According to ωB97M-V/SMD//B3LYP-D4, the first TS of In-N cleavage (InN cluster model In(OH)F(H2O)-NHIn(OH)2(H2O), etching species F⁻, aqueous) (3 further explicit waters, etchant at 1 mol/L, a path on which the metal first binds the new group; at this point: In-F forms and In-O breaks) has a Wiberg index of the scissile In–N bond to the leaving group of 0.47, a charge of the central In in Knizia's intrinsic atomic orbital scheme of 1.54 e, an intrinsic atomic orbital (IAO) charge of the departing nitrogen of -1.00 e and an In-F Wiberg bond order (forming bond) of 0.18.
According to ωB97M-V/SMD//B3LYP-D4, the TS1 structure for attack of HCl on In(OH)2(H2O)-NH2 (a molecular model of InN) leading to In–N cleavage in water (3 further explicit waters, etchant at 1 mol/L, its parts already together, a path on which the metal first binds the new group; at this point: In-Cl forms) has a Wiberg index of the scissile In–N bond to the leaving group of 0.32 and an In-Cl Wiberg bond order (forming bond) of 0.30.